* chalcopyrite InAgS₂: PBEsol+D3 (remark: doubtful: it includes the strain energy of another functional's geometry) E_form -0.52 eV/atom
* Mg4Zn3CdTe8 [R3m]: PBEsol E_form -0.59 eV/atom
* B4PN3 [Pm-3m]: PBE E_form 1.14 eV/atom
* rock-salt NbC: LDA E_form -0.63 eV/atom [measured: formation enthalpy = -140.7 kJ/mol (298 K)]
* SnGeSb₄Te₅S₃ [Cm]: LDA E_form -0.17 eV/atom
* rutile SnO2 [P42/mnm]: vdW-DF-cx (remark: doubtful: it includes the strain energy of another functional's geometry) E_form -1.64 eV/atom [measured: formation enthalpy = -138.8 kcal/mol (rutile)]
* TaWS2Te2 [Cm], sheet, 1 layer: rev-vdW-DF2 E_form -0.50 eV/atom
* Al4GeO8 [C2/m]: PBEsol (remark: doubtful: it includes the strain energy of another functional's geometry) E_form -2.73 eV/atom
* Sc2Ga4YAlN8 [I-4m2]: PET-MAD-S 1.6 (machine-learned potential) E_form -1.09 eV/atom
* Nb2W2MoS10 [Cm], sheet, 1 layer: MACE-MPA-0 (machine-learned potential) (remark: doubtful: it includes the strain energy of another functional's geometry) E_form -0.92 eV/atom
* SnNi₂Sc₂ [P4/mbm]: LDA E_form -0.66 eV/atom
* HfZr3Si4Se2S2 [I4mm]: PET-OMAD-S (machine-learned potential) E_form -1.23 eV/atom
* AlCuNiAg [P4mm]: PET-OMat-S (machine-learned potential) E_form -0.19 eV/atom
* Bi₄AuSn₄Cu [C2]: PBE E_form 0.02 eV/atom
* PdNi6AgIn4 [Pmm2]: PBE E_form -0.02 eV/atom
* Ti₂HfC₃ [P-3m1]: PBE E_form -0.87 eV/atom